{"compound": "pyrite-type ruthenium dioxide", "system": "point defect As_O, 1-in-16 replacement", "method": "HSE06", "substitution energy E_sub [eV]": 3.89}